Calculated properties

TiSiO4 in I-4
functional: PW91
remark: doubtful
electron effective mass: 3.86 mₑ

HfZr2S3Se3 in #156
functional: rev-vdW-DF2
electron effective mass: 0.52 mₑ

Pb2LaNbO6 in #12, (010)-plane biaxial strain: -0.5%
functional: DFT (PBE)
electron effective mass: 0.36 mₑ

ordered Cd0.5Mg0.5S0.5Se0.5 in #156
functional: DFT (PBE)
electron effective mass: 0.17 mₑ

PbGe3Si2N8 in Pm, -1.2% uniaxial strain along [010]
functional: DFT (PBE)
electron effective mass: 0.34 mₑ

Mo2Se3Te in P-3m1
functional: PBE+D3(BJ)
remark: doubtful: the gap is so narrow that the bands may be inverted
electron effective mass: 0.60 mₑ

ordered ZnS0.6Se0.4 in #160
functional: DFT (PBEsol)
electron effective mass: 0.14 mₑ

Pb2SnO3 in #11, uniaxially strained by -1.2% along [100]
functional: rev-vdW-DF2
electron effective mass: 0.31 mₑ

Ba2TiSnO6 in #123, uniaxially strained by -1% along [001]
functional: r2SCAN+rVV10
electron effective mass: 0.39 mₑ

InCu7O4 in C2/m
functional: optB86b-vdW
electron effective mass: 0.24 mₑ

rubidium hexachloropalladate(IV) in #225, in the unit cell of Cs2PdCl6
functional: r2SCAN meta-GGA
electron effective mass: 1.13 mₑ

In5Al2PAs6 in #44
functional: DFT (PBE)
electron effective mass: 0.03 mₑ

SrPbSe2 in R-3m
functional: WC
electron effective mass: 0.20 mₑ

Cu8O3S in P-42m
functional: DFT (PBEsol)
electron effective mass: 0.35 mₑ

ordered Hf0.5Ti0.5O2 in #119, (110)-plane biaxial strain: +1%
functional: RPBE
remark: doubtful
electron effective mass: 0.85 mₑ

lead(II) metasilicate in #221
functional: PBE+SOC
electron effective mass: 0.28 mₑ

Bi4PO4Cl in #12
functional: PBE+D3
remark: doubtful: the gap is so narrow that the bands may be inverted
electron effective mass: 0.15 mₑ

CdSnO2 in P4/nmm, at 1.5 GPa
functional: r2SCAN+D3(BJ)
electron effective mass: 0.48 mₑ

ordered Ge0.25Si0.75O2 in #71
functional: optB88-vdW
electron effective mass: 0.42 mₑ

ordered ZnS0.75Se0.25 in #6, uniaxially strained by +1.5% along [001]
functional: r2SCAN meta-GGA
electron effective mass: 0.18 mₑ

ordered Sn0.5Ge0.5Se2 in #82, (001)-plane biaxial strain: +1.5%
functional: WC
remark: doubtful: it relaxed to a cell whose proportions differ from the given one's by over 8%
electron effective mass: 0.19 mₑ

ordered In0.25Ga0.25Al0.5P in #160, uniaxially strained by -0.75% along [0001]
functional: DFT-LDA
remark: doubtful
electron effective mass: 0.16 mₑ

MgGe2TeO6 in Fm-3m
functional: r2SCAN meta-GGA
electron effective mass: 0.34 mₑ

Cd7S6Se in #160
functional: PW91
electron effective mass: 0.11 mₑ